DFT results

[MACE-MPA-0 (machine-learned potential)] TaCr₂V₂N₅ [R3m, #160], at 4 GPa: volume = 8.9 Å³ per atom
[PBEsol+D3(BJ)] KF [Fm3̄m, #225], +2.4% biaxial strain in the (001) plane, other dimensions held: energy relative to the unstrained cell = 6.140 meV/atom, mean in-plane stress, positive in tension = 2.161 GPa
[PBEsol] β-SiC, +1% biaxial strain in the (001) plane: lowest optical phonon at the zone centre (negative if imaginary) = 773.0 cm⁻¹
[LAK] TiTaMo₄ [P2/m, #10]: density of states within about 0.2 eV of the Fermi level = 0.791 states/eV per atom